Relaxed structures from a DFT study of an N vacancy near the interface of pseudomorphic Al0.25Ga0.75N on GaN(0001)

They can include metastable forms and reference structures, such as a clean host or a free molecule. Learned potentials proposed many of the starting structures, and made any amorphous part.

A reaction's end (Al20Ga140HN159, charge +2), relaxed in r2SCAN:
320
Lattice="12.7344 0 0 0 11.0283 0 0 0 25.7721" pbc="T T T"
N -0.001 1.84 0.704
N 3.184 1.834 0.657
N 6.366 1.84 0.705
N 9.548 1.836 0.657
N 1.592 4.596 0.705
N 4.788 4.599 0.699
N 7.944 4.6 0.699
N 11.14 4.597 0.705
N 3.194 7.362 0.698
N 9.538 7.362 0.698
N 12.733 7.359 0.657
N 1.596 10.107 0.704
N 4.773 10.093 0.698
N 7.959 10.095 0.699
N 11.136 10.107 0.704
H 6.373 7.36 0.881
Ga 1.589 0.921 1.337
Ga 4.762 0.94 1.341
Ga 7.97 0.94 1.341
Ga 11.143 0.921 1.337
Ga 3.164 3.653 1.339
Ga 9.568 3.655 1.339
Ga 12.733 3.672 1.348
Ga 1.563 6.431 1.339
Ga 11.168 6.432 1.339
Ga 12.733 9.191 1.339
Ga 6.366 3.666 1.361
Ga 4.626 6.348 1.41
Ga 8.101 6.351 1.408
Ga 3.17 9.198 1.361
Ga 9.562 9.198 1.361
Ga 6.366 9.349 1.407
N 1.593 0.922 3.287
N 4.773 0.916 3.287
N 7.959 0.916 3.287
N 11.139 0.922 3.287
N 3.186 3.676 3.286
N 6.366 3.673 3.299
N 9.546 3.676 3.286
N 12.733 3.679 3.294
N 1.592 6.436 3.286
N 4.777 6.434 3.299
N 7.954 6.434 3.298
N 11.14 6.436 3.286
N -0.001 9.189 3.288
N 3.182 9.19 3.299
N 6.366 9.185 3.298
N 9.55 9.19 3.299
Ga -0.001 1.84 3.937
Ga 3.178 1.836 3.944
Ga 6.366 1.83 3.945
Ga 9.554 1.837 3.944
Ga 1.589 4.595 3.94
Ga 11.143 4.595 3.94
Ga -0.001 7.356 3.943
Ga 1.583 10.115 3.941
Ga 11.149 10.115 3.941
Ga 4.774 4.574 3.958
Ga 7.958 4.575 3.957
Ga 3.165 7.363 3.957
Ga 6.366 7.352 3.956
Ga 9.567 7.363 3.957
Ga 4.757 10.117 3.957
Ga 7.976 10.117 3.957
N -0.001 1.838 5.884
N 3.184 1.838 5.886
N 6.366 1.837 5.886
N 9.549 1.838 5.886
N 1.592 4.596 5.884
N 4.775 4.596 5.891
N 7.957 4.596 5.891
N 11.14 4.596 5.884
N -0.001 7.352 5.886
N 3.184 7.352 5.891
N 6.366 7.352 5.886
N 9.549 7.352 5.891
N 1.591 10.109 5.886
N 4.775 10.109 5.891
N 7.957 10.109 5.891
N 11.141 10.109 5.886
Ga 1.589 0.92 6.534
Ga 4.774 0.922 6.539
Ga 7.958 0.922 6.539
Ga 11.143 0.92 6.534
Ga -0.001 3.675 6.533
Ga 3.179 3.675 6.538
Ga 6.366 3.673 6.542
Ga 9.553 3.675 6.537
Ga 1.588 6.431 6.537
Ga 4.772 6.432 6.542
Ga 7.96 6.432 6.542
Ga 11.144 6.431 6.537
Ga -0.001 9.191 6.535
Ga 3.179 9.192 6.541
Ga 6.366 9.192 6.542
Ga 9.553 9.192 6.541
N 1.591 0.919 8.479
N 4.775 0.919 8.482
N 7.957 0.919 8.482
N 11.141 0.919 8.479
N 3.183 3.676 8.481
N 6.366 3.676 8.486
N 9.549 3.676 8.481
N 12.733 3.677 8.481
N 1.591 6.433 8.481
N 4.775 6.433 8.482
N 7.957 6.433 8.482
N 11.141 6.433 8.481
N -0.001 9.191 8.48
N 3.182 9.19 8.485
N 6.366 9.19 8.483
N 9.549 9.19 8.485
Ga -0.001 1.837 9.124
Ga 3.182 1.838 9.124
Ga 6.366 1.836 9.129
Ga 9.55 1.838 9.124
Ga 1.591 4.596 9.126
Ga 4.772 4.595 9.128
Ga 7.96 4.595 9.128
Ga 11.141 4.596 9.126
Ga -0.001 7.353 9.124
Ga 3.182 7.351 9.128
Ga 6.366 7.352 9.128
Ga 9.55 7.351 9.128
Ga 1.589 10.111 9.126
Ga 4.775 10.11 9.129
Ga 7.957 10.11 9.129
Ga 11.143 10.111 9.126
N -0.001 1.836 11.074
N 3.183 1.838 11.071
N 6.366 1.836 11.078
N 9.549 1.838 11.071
N 1.593 4.596 11.075
N 4.772 4.597 11.077
N 7.96 4.597 11.077
N 11.139 4.597 11.075
N 3.183 7.35 11.077
N 9.549 7.35 11.077
N -0.001 7.352 11.071
N 6.366 7.352 11.073
N 1.589 10.111 11.076
N 4.777 10.11 11.077
N 7.955 10.11 11.077
N 11.143 10.111 11.076
Ga 1.592 0.92 11.716
Ga 4.772 0.92 11.718
Ga 7.96 0.92 11.718
Ga 11.14 0.92 11.716
Ga -0.001 3.676 11.704
Ga 3.182 3.674 11.717
Ga 6.366 3.677 11.708
Ga 9.55 3.674 11.717
Ga 1.589 6.434 11.717
Ga 4.776 6.434 11.719
Ga 7.956 6.434 11.719
Ga 11.143 6.434 11.717
Ga -0.001 9.189 11.716
Ga 3.182 9.19 11.707
Ga 6.366 9.188 11.72
Ga 9.55 9.19 11.707
N 12.733 3.676 13.649
N 1.621 0.937 13.673
N 4.743 0.936 13.676
N 7.989 0.936 13.676
N 11.111 0.937 13.673
N 3.183 3.641 13.675
N 9.549 3.641 13.675
N 6.366 3.677 13.654
N 1.56 6.451 13.675
N 4.806 6.452 13.678
N 7.926 6.451 13.678
N 11.172 6.452 13.675
N 3.183 9.19 13.653
N 6.366 9.154 13.678
N 9.549 9.19 13.653
N 12.733 9.155 13.673
Ga -0.001 1.839 14.286
Al 3.182 1.838 14.274
Ga 6.366 1.838 14.287
Al 9.55 1.838 14.274
Ga 1.59 4.595 14.286
Ga 4.774 4.596 14.29
Ga 7.958 4.596 14.29
Ga 11.142 4.595 14.286
Al -0.001 7.353 14.274
Ga 3.183 7.352 14.29
Al 6.366 7.352 14.28
Ga 9.549 7.352 14.29
Ga 1.59 10.11 14.286
Ga 4.774 10.109 14.29
Ga 7.957 10.109 14.29
Ga 11.142 10.11 14.286
N 3.182 1.838 16.17
N 9.55 1.838 16.17
N -0.001 1.874 16.245
N 6.366 1.874 16.245
N 1.559 4.577 16.245
N 11.173 4.577 16.245
N -0.001 7.353 16.17
N 6.366 7.352 16.179
N 1.621 10.092 16.245
N 11.111 10.092 16.245
N 4.805 4.579 16.251
N 7.927 4.579 16.251
N 3.184 7.387 16.251
N 9.548 7.387 16.251
N 4.745 10.091 16.251
N 7.987 10.091 16.251
Ga 1.596 0.923 16.841
Ga 4.768 0.924 16.839
Ga 7.964 0.925 16.839
Ga 11.137 0.923 16.841
Ga 3.18 3.669 16.84
Al 6.366 3.675 16.837
Ga 9.552 3.669 16.84
Al 12.733 3.675 16.838
Ga 1.583 6.435 16.839
Ga 4.781 6.438 16.849
Ga 7.951 6.437 16.849
Ga 11.149 6.435 16.839
Ga -0.001 9.184 16.84
Al 3.18 9.191 16.837
Ga 6.366 9.182 16.849
Al 9.551 9.191 16.837
N 6.366 3.673 18.735
N 12.733 3.676 18.735
N 3.179 9.192 18.734
N 9.553 9.192 18.734
N 1.622 0.938 18.804
N 4.74 0.941 18.803
N 7.992 0.941 18.803
N 11.11 0.938 18.803
N 3.179 3.637 18.803
N 9.552 3.637 18.803
N 1.555 6.451 18.803
N 4.809 6.454 18.823
N 7.923 6.453 18.823
N 11.177 6.451 18.803
N 6.366 9.15 18.823
N 12.733 9.152 18.803
Ga -0.001 1.845 19.398
Al 3.179 1.838 19.397
Ga 6.366 1.841 19.396
Al 9.553 1.838 19.397
Ga 1.583 4.591 19.397
Ga 4.777 4.583 19.388
Ga 7.955 4.583 19.388
Ga 11.149 4.592 19.397
Al -0.001 7.353 19.397
Ga 3.173 7.362 19.388
Al 6.366 7.352 19.416
Ga 9.559 7.362 19.388
Ga 1.592 10.109 19.397
Ga 4.761 10.112 19.387
Ga 7.971 10.112 19.387
Ga 11.14 10.109 19.397
N 3.179 1.837 21.294
N 9.553 1.837 21.294
N -0.001 7.354 21.294
N -0.001 1.877 21.364
N 6.366 1.874 21.365
N 1.557 4.577 21.365
N 4.803 4.563 21.36
N 7.929 4.563 21.36
N 11.175 4.577 21.365
N 3.17 7.394 21.36
N 6.366 7.352 21.355
N 9.562 7.394 21.359
N 1.621 10.091 21.363
N 4.732 10.099 21.359
N 8 10.099 21.359
N 11.111 10.091 21.363
Ga 4.735 6.411 21.905
Ga 7.997 6.411 21.905
Ga 6.366 9.236 21.905
Ga 1.592 0.922 21.958
Ga 4.763 0.932 21.956
Ga 7.969 0.932 21.956
Ga 11.14 0.922 21.958
Ga 3.172 3.662 21.957
Al 6.366 3.67 21.956
Ga 9.56 3.662 21.957
Al 12.733 3.674 21.961
Ga 1.574 6.434 21.957
Ga 11.158 6.434 21.957
Ga -0.001 9.185 21.957
Al 3.174 9.195 21.956
Al 9.557 9.195 21.956
N 1.625 0.939 23.922
N 4.739 0.938 23.924
N 7.993 0.939 23.924
N 11.107 0.939 23.922
N 3.183 3.636 23.924
N 9.549 3.637 23.924
N 6.366 3.676 23.859
N 12.733 3.677 23.86
N 4.79 6.442 23.915
N 7.942 6.442 23.915
N 1.556 6.454 23.924
N 11.175 6.454 23.924
N 3.182 9.19 23.858
N 6.366 9.172 23.914
N 9.549 9.19 23.858
N 12.733 9.151 23.922
Al 6.366 7.352 24.08
Ga -0.001 1.843 24.52
Al 3.178 1.836 24.526
Ga 6.366 1.837 24.518
Al 9.554 1.837 24.526
Ga 1.584 4.592 24.519
Ga 4.777 4.577 24.509
Ga 7.955 4.577 24.509
Ga 11.148 4.592 24.519
Al -0.001 7.356 24.526
Ga 3.168 7.365 24.509
Ga 9.564 7.365 24.509
Ga 1.588 10.112 24.519
Ga 4.756 10.114 24.509
Ga 7.976 10.114 24.51
Ga 11.144 10.112 24.519

A reaction's end (Al20Ga140HN159, charge +2), relaxed in r2SCAN:
320
Lattice="12.7344 0 0 0 11.0283 0 0 0 25.7721" pbc="T T T"
H 4.109 8.02 0.274
N 3.19 1.843 0.664
N 6.371 1.826 0.702
N 9.542 1.836 0.662
N 12.73 1.854 0.703
N 1.615 4.614 0.696
N 4.809 4.594 0.703
N 7.951 4.603 0.704
N 11.146 4.601 0.703
N 0.009 7.366 0.654
N 3.361 7.42 0.656
N 9.52 7.354 0.705
N 1.571 10.128 0.706
N 4.761 10.079 0.711
N 7.941 10.081 0.706
N 11.128 10.11 0.705
Ga 4.777 0.935 1.343
Ga 7.966 0.918 1.344
Ga 11.135 0.928 1.339
Ga 1.585 0.952 1.343
Ga 3.199 3.676 1.346
Ga 9.559 3.668 1.341
Ga 12.732 3.681 1.348
Ga 11.134 6.433 1.339
Ga 12.715 9.202 1.346
Ga 6.386 3.649 1.356
Ga 1.512 6.403 1.354
Ga 4.942 6.382 1.394
Ga 7.954 6.421 1.363
Ga 6.364 9.212 1.384
Ga 9.548 9.191 1.358
Ga 3.123 9.32 1.448
N 1.596 0.928 3.291
N 4.778 0.918 3.289
N 7.964 0.916 3.29
N 11.145 0.927 3.288
N 0.011 3.689 3.291
N 3.196 3.68 3.289
N 6.376 3.672 3.297
N 9.556 3.679 3.287
N 4.802 6.434 3.308
N 7.96 6.438 3.297
N 11.154 6.442 3.284
N 1.616 6.452 3.265
N 0.002 9.197 3.291
N 3.179 9.206 3.339
N 6.367 9.183 3.306
N 9.553 9.193 3.298
Ga 0.001 1.848 3.94
Ga 3.187 1.841 3.946
Ga 6.375 1.834 3.946
Ga 9.556 1.841 3.943
Ga 1.605 4.596 3.939
Ga 7.967 4.587 3.947
Ga 11.148 4.6 3.939
Ga 0.004 7.366 3.943
Ga 3.201 7.358 3.947
Ga 9.564 7.359 3.945
Ga 11.143 10.12 3.943
Ga 4.788 4.58 3.956
Ga 6.385 7.354 3.981
Ga 1.572 10.13 3.969
Ga 4.782 10.124 3.968
Ga 7.973 10.115 3.952
N 0.004 1.844 5.885
N 3.188 1.841 5.888
N 6.371 1.839 5.889
N 9.554 1.841 5.886
N 1.599 4.603 5.879
N 4.782 4.597 5.893
N 7.964 4.598 5.888
N 11.147 4.599 5.882
N 0.009 7.355 5.882
N 3.192 7.354 5.883
N 6.375 7.356 5.907
N 9.556 7.354 5.886
N 1.592 10.115 5.901
N 4.782 10.113 5.9
N 7.962 10.111 5.891
N 11.146 10.112 5.887
Ga 1.593 0.928 6.542
Ga 4.779 0.926 6.544
Ga 7.964 0.922 6.539
Ga 11.147 0.923 6.535
Ga 0.004 3.681 6.533
Ga 3.187 3.679 6.538
Ga 6.375 3.676 6.541
Ga 9.557 3.678 6.535
Ga 1.598 6.436 6.537
Ga 4.78 6.433 6.545
Ga 7.97 6.432 6.545
Ga 11.149 6.434 6.534
Ga -0.001 9.193 6.541
Ga 3.186 9.193 6.542
Ga 9.556 9.193 6.539
Ga 6.374 9.196 6.551
N 1.594 0.922 8.484
N 4.778 0.921 8.486
N 7.962 0.92 8.483
N 11.146 0.921 8.48
N 0.004 3.679 8.48
N 3.186 3.679 8.481
N 6.371 3.677 8.486
N 9.554 3.678 8.48
N 1.596 6.435 8.48
N 4.778 6.434 8.486
N 7.964 6.434 8.486
N 11.146 6.435 8.479
N 0.002 9.191 8.483
N 3.186 9.191 8.486
N 6.37 9.192 8.49
N 9.553 9.191 8.485
Ga 0.002 1.84 9.126
Ga 3.186 1.841 9.127
Ga 6.371 1.838 9.13
Ga 9.554 1.84 9.124
Ga 1.596 4.598 9.127
Ga 4.777 4.596 9.129
Ga 7.965 4.596 9.129
Ga 11.145 4.597 9.125
Ga 0.003 7.353 9.126
Ga 3.186 7.352 9.131
Ga 6.371 7.353 9.129
Ga 9.556 7.352 9.129
Ga 1.592 10.112 9.127
Ga 4.778 10.112 9.131
Ga 7.962 10.112 9.131
Ga 11.146 10.112 9.127
N 0.001 1.836 11.075
N 3.185 1.839 11.073
N 6.369 1.835 11.079
N 9.552 1.838 11.071
N 1.596 4.597 11.076
N 4.774 4.596 11.078
N 7.963 4.596 11.078
N 11.142 4.597 11.075
N 3.185 7.35 11.079
N 9.553 7.35 11.078
N 0.002 7.352 11.072
N 6.369 7.352 11.075
N 1.591 10.111 11.077
N 4.779 10.11 11.079
N 7.958 10.111 11.079
N 11.146 10.111 11.077
Ga 1.594 0.92 11.717
Ga 4.775 0.92 11.719
Ga 7.962 0.92 11.719
Ga 11.142 0.92 11.717
Ga 0.001 3.676 11.706
Ga 3.184 3.675 11.719
Ga 6.369 3.676 11.708
Ga 9.553 3.674 11.717
Ga 1.591 6.434 11.719
Ga 4.778 6.434 11.72
Ga 7.959 6.434 11.719
Ga 11.146 6.434 11.718
Ga 0.001 9.188 11.717
Ga 3.184 9.19 11.709
Ga 6.368 9.188 11.72
Ga 9.552 9.19 11.708
N 1.622 0.935 13.674
N 4.744 0.935 13.677
N 7.99 0.935 13.676
N 11.111 0.935 13.674
N 3.183 3.639 13.677
N 9.55 3.639 13.675
N -0.001 3.675 13.651
N 6.366 3.675 13.654
N 1.56 6.449 13.677
N 4.806 6.45 13.678
N 7.927 6.449 13.677
N 11.173 6.45 13.675
N -0.001 9.153 13.675
N 3.183 9.188 13.654
N 6.366 9.153 13.678
N 9.55 9.188 13.653
Ga -0.001 1.837 14.287
Al 3.183 1.836 14.275
Ga 6.367 1.836 14.288
Al 9.55 1.836 14.276
Ga 1.59 4.593 14.288
Ga 4.775 4.594 14.29
Ga 7.959 4.593 14.289
Ga 11.142 4.593 14.287
Al -0.001 7.351 14.276
Ga 3.183 7.351 14.29
Al 6.367 7.35 14.278
Ga 9.55 7.351 14.289
Ga 1.591 10.108 14.288
Ga 4.774 10.107 14.29
Ga 7.958 10.108 14.289
Ga 11.142 10.108 14.287
N 3.181 1.834 16.171
N 9.549 1.835 16.172
N 6.365 1.87 16.247
N 12.732 1.87 16.246
N 1.558 4.574 16.247
N 4.804 4.575 16.25
N 7.927 4.574 16.249
N 11.171 4.574 16.246
N 6.365 7.349 16.177
N 12.732 7.349 16.172
N 9.548 7.385 16.248
N 1.62 10.089 16.247
N 7.987 10.088 16.249
N 11.109 10.089 16.246
N 3.182 7.384 16.251
N 4.742 10.088 16.25
Ga 1.594 0.92 16.841
Ga 4.767 0.92 16.841
Ga 7.963 0.92 16.842
Ga 11.134 0.919 16.842
Ga 3.18 3.665 16.839
Al 6.366 3.672 16.838
Ga 9.55 3.665 16.841
Al 12.731 3.672 16.838
Ga 1.582 6.433 16.841
Ga 4.779 6.434 16.845
Ga 7.951 6.433 16.844
Ga 11.146 6.432 16.84
Al 3.18 9.188 16.839
Ga 6.365 9.181 16.844
Al 9.549 9.188 16.839
Ga 12.731 9.181 16.841
N 6.365 3.669 18.735
N 12.729 3.671 18.735
N 3.178 9.187 18.739
N 9.547 9.187 18.736
N 1.62 0.935 18.805
N 4.739 0.935 18.806
N 7.989 0.934 18.806
N 11.106 0.934 18.805
N 3.179 3.631 18.803
N 9.549 3.633 18.805
N 1.552 6.447 18.808
N 4.805 6.448 18.816
N 7.922 6.447 18.812
N 11.171 6.447 18.804
N 6.363 9.148 18.813
N 12.729 9.149 18.804
Al 3.178 1.832 19.398
Ga 6.365 1.837 19.398
Al 9.549 1.833 19.399
Ga 12.729 1.839 19.398
Ga 1.581 4.582 19.391
Ga 4.777 4.579 19.387
Ga 7.952 4.582 19.392
Ga 11.144 4.587 19.398
Al 6.366 7.349 19.398
Ga 3.174 7.355 19.39
Ga 9.551 7.356 19.392
Al 12.726 7.35 19.393
Ga 1.588 10.105 19.395
Ga 4.764 10.105 19.391
Ga 7.964 10.105 19.394
Ga 11.133 10.104 19.398
N 3.178 1.831 21.296
N 9.547 1.832 21.296
N 6.365 7.348 21.314
N 12.721 7.351 21.291
N 6.364 1.868 21.367
N 12.729 1.87 21.365
N 1.553 4.564 21.361
N 4.804 4.559 21.359
N 7.924 4.565 21.364
N 11.171 4.572 21.366
N 3.171 7.384 21.372
N 9.549 7.387 21.364
N 1.615 10.088 21.363
N 4.734 10.089 21.365
N 7.989 10.087 21.366
N 11.103 10.086 21.366
Ga 1.559 6.42 21.924
Ga 4.766 6.412 21.902
Ga 7.969 6.418 21.925
Al 3.172 9.195 21.944
Ga 6.362 9.2 21.926
Ga 1.59 0.92 21.958
Ga 4.763 0.923 21.955
Ga 7.964 0.92 21.959
Ga 11.132 0.917 21.959
Ga 3.176 3.658 21.953
Al 6.366 3.664 21.957
Ga 9.551 3.659 21.958
Al 12.726 3.667 21.958
Ga 11.142 6.43 21.957
Al 9.548 9.187 21.96
Ga 12.726 9.183 21.955
N 1.624 0.935 23.926
N 4.735 0.932 23.926
N 7.99 0.929 23.926
N 11.102 0.935 23.924
N 3.183 3.632 23.924
N 9.546 3.631 23.925
N 6.366 3.667 23.859
N 12.728 3.67 23.859
N 1.522 6.431 23.906
N 4.794 6.434 23.907
N 7.926 6.439 23.923
N 11.165 6.451 23.926
N 6.354 9.15 23.931
N 12.727 9.148 23.923
N 3.172 9.181 23.854
N 9.541 9.185 23.861
Al 6.362 7.339 24.287
Ga 3.133 7.321 24.366
Al 3.178 1.833 24.531
Ga 6.367 1.831 24.518
Al 9.548 1.832 24.531
Ga 12.727 1.837 24.518
Ga 1.581 4.573 24.508
Ga 4.782 4.567 24.518
Ga 7.954 4.572 24.52
Ga 11.141 4.588 24.518
Ga 9.55 7.359 24.519
Al 12.715 7.355 24.518
Ga 1.581 10.109 24.516
Ga 4.753 10.114 24.51
Ga 7.966 10.105 24.521
Ga 11.132 10.108 24.52

A reaction's end (Al20Ga140HN159, charge +2), relaxed in HSE06:
320
Lattice="12.7344 0 0 0 11.0283 0 0 0 25.7721" pbc="T T T"
N -0.001 1.841 0.703
N 3.183 1.835 0.657
N 6.366 1.84 0.705
N 9.549 1.836 0.657
N 1.591 4.597 0.704
N 4.788 4.599 0.698
N 7.944 4.6 0.698
N 11.14 4.598 0.704
N -0.001 7.359 0.657
N 3.194 7.362 0.698
N 9.538 7.362 0.698
N 1.597 10.106 0.703
N 4.773 10.094 0.698
N 7.959 10.095 0.698
N 11.136 10.107 0.703
H 6.371 7.36 0.872
Ga 1.589 0.92 1.335
Ga 4.761 0.94 1.338
Ga 7.971 0.941 1.338
Ga 11.143 0.92 1.335
Ga 3.163 3.653 1.336
Ga 9.568 3.654 1.336
Ga 12.733 3.672 1.347
Ga 1.563 6.432 1.336
Ga 11.168 6.432 1.336
Ga 12.733 9.192 1.336
Ga 6.366 3.666 1.361
Ga 4.62 6.344 1.411
Ga 8.108 6.347 1.41
Ga 3.17 9.198 1.36
Ga 9.562 9.198 1.36
Ga 6.366 9.358 1.409
N 1.593 0.921 3.286
N 4.773 0.916 3.286
N 7.959 0.916 3.286
N 11.139 0.921 3.286
N 3.186 3.676 3.285
N 6.366 3.674 3.299
N 9.546 3.676 3.285
N 12.733 3.679 3.293
N 1.592 6.436 3.285
N 4.777 6.434 3.298
N 7.955 6.434 3.298
N 11.14 6.436 3.284
N -0.001 9.189 3.287
N 3.183 9.19 3.299
N 6.366 9.186 3.298
N 9.549 9.19 3.299
Ga -0.001 1.839 3.936
Ga 3.178 1.836 3.942
Ga 6.366 1.83 3.943
Ga 9.554 1.837 3.942
Ga 1.589 4.595 3.938
Ga 11.143 4.595 3.938
Ga 12.733 7.356 3.942
Ga 1.583 10.115 3.94
Ga 11.149 10.115 3.94
Ga 4.774 4.574 3.958
Ga 7.958 4.575 3.957
Ga 3.164 7.363 3.957
Ga 6.366 7.352 3.954
Ga 9.567 7.363 3.957
Ga 4.756 10.117 3.957
Ga 7.976 10.117 3.957
N -0.001 1.838 5.883
N 3.184 1.838 5.886
N 6.366 1.837 5.886
N 9.548 1.838 5.886
N 1.592 4.596 5.883
N 4.775 4.596 5.891
N 7.957 4.596 5.891
N 11.14 4.596 5.883
N -0.001 7.352 5.886
N 3.183 7.352 5.891
N 6.366 7.352 5.885
N 9.549 7.352 5.891
N 1.591 10.109 5.885
N 4.775 10.109 5.892
N 7.957 10.109 5.892
N 11.141 10.109 5.885
Ga 1.589 0.92 6.533
Ga 4.774 0.922 6.539
Ga 7.958 0.922 6.539
Ga 11.143 0.92 6.533
Ga -0.001 3.675 6.532
Ga 3.179 3.675 6.537
Ga 6.366 3.673 6.542
Ga 9.553 3.675 6.537
Ga 1.588 6.431 6.537
Ga 4.773 6.432 6.541
Ga 7.96 6.432 6.541
Ga 11.144 6.431 6.537
Ga -0.001 9.191 6.534
Ga 3.179 9.192 6.541
Ga 6.366 9.192 6.542
Ga 9.553 9.192 6.541
N 1.591 0.919 8.48
N 4.775 0.919 8.483
N 7.957 0.919 8.483
N 11.141 0.919 8.48
N 3.183 3.676 8.482
N 6.366 3.676 8.487
N 9.549 3.676 8.482
N 12.733 3.677 8.481
N 1.591 6.433 8.482
N 4.775 6.433 8.483
N 7.957 6.433 8.483
N 11.141 6.433 8.482
N -0.001 9.191 8.481
N 3.182 9.19 8.486
N 6.366 9.19 8.483
N 9.549 9.19 8.486
Ga -0.001 1.837 9.124
Ga 3.182 1.838 9.124
Ga 6.366 1.836 9.13
Ga 9.55 1.838 9.124
Ga 1.591 4.596 9.126
Ga 4.772 4.595 9.129
Ga 7.96 4.595 9.129
Ga 11.141 4.596 9.126
Ga -0.001 7.353 9.124
Ga 3.182 7.351 9.128
Ga 6.366 7.352 9.128
Ga 9.55 7.351 9.128
Ga 1.589 10.111 9.126
Ga 4.775 10.11 9.129
Ga 7.957 10.11 9.129
Ga 11.143 10.111 9.126
N -0.001 1.835 11.075
N 3.183 1.838 11.072
N 6.366 1.836 11.08
N 9.549 1.838 11.072
N 1.593 4.597 11.077
N 4.772 4.597 11.079
N 7.96 4.597 11.079
N 11.139 4.597 11.077
N 3.183 7.349 11.079
N 9.549 7.349 11.078
N -0.001 7.352 11.072
N 6.366 7.352 11.075
N 1.589 10.111 11.077
N 4.777 10.11 11.079
N 7.955 10.11 11.079
N 11.143 10.111 11.077
Ga 1.592 0.92 11.716
Ga 4.772 0.92 11.718
Ga 7.96 0.92 11.718
Ga 11.14 0.92 11.716
Ga -0.001 3.676 11.704
Ga 3.182 3.674 11.718
Ga 6.366 3.677 11.708
Ga 9.55 3.674 11.718
Ga 1.589 6.434 11.717
Ga 4.776 6.435 11.72
Ga 7.956 6.434 11.72
Ga 11.143 6.434 11.717
Ga -0.001 9.188 11.716
Ga 3.182 9.19 11.707
Ga 6.366 9.188 11.72
Ga 9.55 9.19 11.707
N 1.621 0.937 13.675
N 4.744 0.935 13.677
N 7.988 0.936 13.677
N 11.111 0.937 13.675
N 3.183 3.642 13.677
N 9.549 3.642 13.677
N 6.366 3.677 13.655
N 12.733 3.676 13.651
N 1.561 6.451 13.676
N 4.805 6.451 13.679
N 7.927 6.451 13.679
N 11.171 6.451 13.676
N 3.183 9.19 13.655
N 6.366 9.155 13.68
N 9.549 9.19 13.655
N 12.733 9.156 13.675
Ga -0.001 1.84 14.287
Al 3.182 1.838 14.274
Ga 6.366 1.84 14.288
Al 9.55 1.838 14.274
Ga 1.589 4.594 14.287
Ga 4.775 4.595 14.291
Ga 7.957 4.595 14.291
Ga 11.143 4.594 14.287
Al -0.001 7.353 14.274
Ga 3.183 7.354 14.291
Al 6.366 7.352 14.28
Ga 9.549 7.354 14.291
Ga 1.591 10.109 14.287
Ga 4.773 10.108 14.291
Ga 7.959 10.108 14.291
Ga 11.14 10.109 14.287
N 3.182 1.838 16.172
N 9.55 1.838 16.172
N -0.001 1.873 16.246
N 6.366 1.873 16.247
N 1.56 4.577 16.246
N 11.172 4.577 16.246
N -0.001 7.353 16.171
N 6.366 7.352 16.181
N 1.62 10.092 16.246
N 11.112 10.092 16.246
N 4.804 4.58 16.253
N 7.928 4.58 16.253
N 3.184 7.386 16.253
N 9.548 7.386 16.253
N 4.746 10.091 16.253
N 7.986 10.091 16.253
Ga 1.597 0.923 16.841
Ga 4.767 0.925 16.84
Ga 7.965 0.925 16.84
Ga 11.136 0.923 16.841
Ga 3.18 3.667 16.84
Al 6.366 3.675 16.837
Ga 9.552 3.667 16.84
Al 12.733 3.675 16.838
Ga 1.582 6.436 16.839
Ga 4.782 6.438 16.849
Ga 7.95 6.438 16.849
Ga 11.15 6.436 16.839
Ga -0.001 9.182 16.84
Al 3.18 9.191 16.837
Ga 6.366 9.181 16.849
Al 9.552 9.191 16.837
N 6.366 3.673 18.736
N 12.733 3.676 18.736
N 3.179 9.192 18.735
N 9.553 9.192 18.735
N 1.622 0.938 18.804
N 4.741 0.941 18.804
N 7.991 0.941 18.804
N 11.11 0.938 18.804
N 3.179 3.638 18.804
N 9.553 3.638 18.804
N 1.556 6.45 18.804
N 4.809 6.453 18.825
N 7.923 6.453 18.825
N 11.176 6.451 18.803
N 6.366 9.15 18.825
N 12.733 9.152 18.804
Ga -0.001 1.846 19.398
Al 3.179 1.838 19.396
Ga 6.366 1.843 19.395
Al 9.553 1.838 19.396
Ga 1.582 4.591 19.397
Ga 4.778 4.582 19.387
Ga 7.954 4.582 19.387
Ga 11.15 4.591 19.397
Al -0.001 7.353 19.396
Ga 3.172 7.363 19.387
Al 6.366 7.352 19.416
Ga 9.56 7.363 19.387
Ga 1.593 10.108 19.396
Ga 4.759 10.112 19.387
Ga 7.973 10.112 19.387
Ga 11.139 10.108 19.396
N 3.179 1.837 21.295
N 9.554 1.837 21.295
N -0.001 7.354 21.294
N -0.001 1.876 21.364
N 6.366 1.873 21.365
N 1.557 4.577 21.365
N 4.803 4.563 21.36
N 7.929 4.563 21.36
N 11.175 4.577 21.365
N 3.17 7.393 21.359
N 6.366 7.352 21.36
N 9.562 7.394 21.359
N 1.621 10.092 21.364
N 4.732 10.1 21.359
N 8 10.1 21.359
N 11.111 10.092 21.364
Ga 4.734 6.41 21.903
Ga 7.998 6.41 21.903
Ga 6.366 9.236 21.903
Ga 1.593 0.923 21.957
Ga 4.761 0.933 21.955
Ga 7.971 0.933 21.955
Ga 11.139 0.923 21.957
Ga 3.171 3.661 21.956
Al 6.366 3.67 21.955
Ga 9.56 3.661 21.956
Al 12.733 3.674 21.96
Ga 1.573 6.435 21.955
Ga 11.159 6.435 21.956
Ga -0.001 9.184 21.956
Al 3.174 9.195 21.955
Al 9.557 9.195 21.955
N 1.624 0.939 23.922
N 4.74 0.938 23.924
N 7.992 0.938 23.924
N 11.107 0.939 23.922
N 3.183 3.637 23.924
N 9.549 3.637 23.924
N 6.366 3.676 23.86
N 12.733 3.677 23.861
N 4.79 6.442 23.912
N 7.942 6.442 23.912
N 1.557 6.454 23.924
N 11.175 6.454 23.924
N 3.183 9.19 23.859
N 6.366 9.172 23.912
N 9.549 9.19 23.859
N 12.733 9.152 23.922
Al 6.366 7.352 24.067
Ga -0.001 1.843 24.519
Al 3.178 1.836 24.524
Ga 6.366 1.838 24.517
Al 9.555 1.837 24.524
Ga 1.583 4.592 24.518
Ga 4.777 4.577 24.507
Ga 7.955 4.577 24.508
Ga 11.149 4.592 24.518
Al -0.001 7.356 24.524
Ga 3.168 7.365 24.507
Ga 9.563 7.365 24.508
Ga 1.589 10.111 24.517
Ga 4.756 10.113 24.508
Ga 7.976 10.114 24.508
Ga 11.143 10.111 24.517
